Computed values

At the r²SCAN level, In at the Rh/β-Si$_3$N$_4$ coincidence phase boundary, (111) plane of Rh against (0001) plane of β-Si$_3$N$_4$ (A = 1.56 nm² per solute, coincidence lattice of 25:3 surface meshes, azimuthal rotation 30°, Si$_3$N$_4$ strained by 2% and 2%) (remark: not checked against measurements; an idealized interface, with no sites tried inside the Si3N4; the host has moments that may be an artifact; may not be fully relaxed; the fracture surfaces are metastable; includes a transfer of charge that parted faces wouldn't have) shows a ΔE$_{seg}$^s, bulk Rh substitutional site → Si$_3$N$_4$ fracture surface (negative if segregation is favored) of 0.07 eV. At the r²SCAN level, manganese at the coincidence-lattice interface of rhodium (111) with the nitrogen-terminated (0001) face of WC-type TaN (A = 1.00 nm² per solute, coincidence lattice of 16:13 surface meshes, azimuthal rotation 13.9°, TaN strained by 1.5% and 1.5%) (remark: not checked against measurements; an idealized interface, with no sites tried inside the TaN; the host has moments that may be an artifact; the fracture surfaces are metastable) shows a solute segregation energy to the free Rh fracture surface relative to a substitutional site in bulk Rh (negative if bound) of -0.27 eV.